Calculated properties

KBBF (KBBF) / HSE06 hybrid DFT / formation energy from the elements -2.95 eV/atom